Computed values

formula & symmetry & system & theory & remark & result \\
\hline
Hf2InN & P63/mmc & - & r²SCAN & - & elastic modulus c$_{11}$ 288 GPa; elastic modulus c$_{12}$ 73.7 GPa; elastic modulus c$_{13}$ 108 GPa; elastic modulus c$_{33}$ 249 GPa; elastic modulus c$_{44}$ 101 GPa \\
La$_2$Mg$_6$Ge$_3$ & P$\bar{6}$2m & - & r²SCAN & metallic, and in good metals electrons carry most of the heat & ratio of bulk modulus to shear modulus 1.31; speed of longitudinal sound waves 5.22 km/s; transverse speed of sound 3.21 km/s; Debye velocity 3.54 km/s; Debye temperature 368 K; κ$_{min}$ 0.79 W/m-K \\
SrZnOTe & P212121 & - & r²SCAN & - & energy above the convex hull 65 meV atom⁻¹; cohesive energy 3.87 eV per atom; crystal density 5.33 g/cm³; E$_{form}$ (SOC) -1.769 eV per atom \\
RbCo$_2$SbBr$_8$ & R$\bar{3}$ & - & r2SCAN+U+rVV10 shifted to the HSE06 gap & - & ordinary index n$_o$ at 589 nm (E ⊥ c) 2.17; refractive index along the c axis at 589 nm 2.20 \\
LiGaCrO$_4$ & C2/c & - & r2SCAN+U & - & saturation magnetic polarisation J$_s$ 0.33 T \\
Y$_4$CTe$_2$S & P2/m & - & r²SCAN & - & Y 4d partial density of states at the Fermi level per eV per Y atom 0.55; C 2p partial density of states at the Fermi level per eV per C atom 0.079; Te 5s partial density of states at the Fermi level per eV per Te atom 0.004; Te 5p partial density of states at the Fermi level per eV per Te atom 0.085; S 3p partial density of states at the Fermi level per eV per S atom 0.040 \\
BaY(BO3)2 & R-3 & - & HSE06 & - & calculated E$_g$ (one spin channel) 7.10 eV \\
Ti6CoNi5 & C2/m & - & r²SCAN & - & Drude plasma energy ħΩ_p 2.92 eV; Fermi-surface rms average of v$_F$ 2.45 ×10⁵ m/s; product of resistivity and mean free path 16.1 ×10⁻¹⁶ Ω m²; ω$_p$,min 2.09 eV; maximum plasma energy ħω_p 3.46 eV; product of resistivity and electron mean free path along the most favourable axis 12.0 ×10⁻¹⁶ Ω m² \\
NbZn$_{15}$ & P$\bar{6}$m2 & - & r²SCAN & - & Drude plasma energy ħΩ_p 4.64 eV; Fermi-surface rms average of v$_F$ 5.36 ×10⁵ m/s; product of resistivity and mean free path 14.2 ×10⁻¹⁶ Ω m²; ω$_p$,min 3.61 eV; maximum plasma energy ħω_p 5.08 eV; product of resistivity and electron mean free path along the most favourable axis 12.3 ×10⁻¹⁶ Ω m² \\
Ni9GaSb2 & P4/mmm & - & r²SCAN & - & Drude plasma energy ħΩ_p 2.43 eV; Fermi-surface rms average of v$_F$ 2.77 ×10⁵ m/s; product of resistivity and mean free path 24.6 ×10⁻¹⁶ Ω m²; ω$_p$,min 1.94 eV; maximum plasma energy ħω_p 2.64 eV; product of resistivity and electron mean free path along the most favourable axis 20.9 ×10⁻¹⁶ Ω m² \\
CaMg$_3$ & P6$_3$/mmc & - & r²SCAN & - & elastic modulus c$_{11}$ 41.5 GPa; elastic modulus c$_{12}$ 33.3 GPa; elastic modulus c$_{13}$ 15.6 GPa; elastic modulus c$_{33}$ 71.7 GPa; elastic modulus c$_{44}$ 20.6 GPa \\
Hf$_6$NiP$_2$ & P$\bar{6}$2m & - & r²SCAN & - & 5d-projected electron count per Hf site in the occupied bands 3.1; barycentre of the filled part of the Hf 5d band referenced to the Fermi energy -2.13 eV; 3d-projected electron count per Ni site in the occupied bands 8.7; barycentre of the filled part of the Ni 3d band referenced to the Fermi energy -2.90 eV; 3p-projected electron count per P site in the occupied bands 3.7; barycentre of the filled part of the P 3p band referenced to the Fermi energy -4.20 eV \\
Sr$_7$W$_4$O$_{19}$ & C2/m & - & r²SCAN & - & mean Bader atomic volume of strontium 16.0 Å3; mean Bader atomic volume of tungsten 8.6 Å3; mean Bader atomic volume of oxygen 13.2 Å3 \\
CH3Cl3Te & P21/c & - & r2SCAN+rVV10 & - & elastic modulus c$_{11}$ 19.9 GPa; elastic modulus c$_{12}$ 8.6 GPa; elastic modulus c$_{13}$ 9.1 GPa; elastic modulus c$_{22}$ 14.6 GPa; elastic modulus c$_{23}$ 10.4 GPa; elastic modulus c$_{33}$ 17.8 GPa \\
CaHf$_4$N$_5$ & R$\bar{3}$m & - & r²SCAN & - & mean Bader atomic volume of calcium 11.4 Å3; mean Bader atomic volume of hafnium 11.0 Å3; mean Bader atomic volume of nitrogen 13.1 Å3 \\
Ag$_2$F$_5$ & C2/c & - & r²SCAN & - & Drude plasma energy ħΩ_p 1.89 eV; Fermi-surface rms average of v$_F$ 2.62 ×10⁵ m/s; product of resistivity and mean free path 37.3 ×10⁻¹⁶ Ω m²; ω$_p$,min 1.03 eV; maximum plasma energy ħω_p 2.65 eV; product of resistivity and electron mean free path along the most favourable axis 19.9 ×10⁻¹⁶ Ω m² \\
GdMgIn & P$\bar{6}$2m & - & r²SCAN & - & EFG V$_{zz}$ (Gd) -12.1 ×10²¹ V/m²; EFG asymmetry parameter η at the Gd site 0.94; absolute value of the nuclear quadrupole coupling constant of gadolinium 372 MHz; highest pure quadrupole resonance frequency of gadolinium 212 MHz; EFG V$_{zz}$ (Mg) 0.24 ×10²¹ V/m²; EFG asymmetry parameter η at the Mg site 0.91 \\
Sr$_4$SnSbO & Cmcm & - & r2SCAN+rVV10 & - & calculated E$_g$^SOC 0.00 eV \\
La$_2$Ga$_2$Al & P4/mbm & - & r²SCAN & - & smallest gallium–gallium separation d$_{min}$ 2.62 Å; first-neighbor distance r(Ga–Al) 2.86 Å; first-neighbor distance r(La–Ga) 3.14 Å \\
Fe$_5$Co$_3$ & P2/m & - & r²SCAN & - & ΔH$_f$ -0.16 eV per atom \\
Y$_6$Pd$_5$Sn & Cmmm & 119Sn Mössbauer spectroscopy & r²SCAN & - & Sn IS vs. CaSnO$_3$ or SnO$_2$ 1.91 mm/s; Sn quadrupole splitting 0.36 mm/s; EFG V$_{zz}$ (Sn) 3.75 ×10²¹ V/m²; EFG asymmetry parameter η at the Sn site 0.99 \\
Sc$_2$Mn$_3$ & Cmce & - & r²SCAN & - & average volume per atom 18.3 Å^3/atom \\
Ti$_2$CrSi$_2$ & P4/mbm & - & r²SCAN & - & total magnetic moment per atom 0.11 μB/atom \\
Mg$_2$Pd$_8$Te & Immm & - & r²SCAN & - & mean imaginary dielectric constant ε₂ due to interband transitions at wavelengths of 800 to 2500 nm 38 \\